First-principles data

Task: estimate the r2SCAN result for monoclinic Pd5 Se2 (C2/c, #15).
Answer: total magnetic moment per atom 0.00 μ_B/atom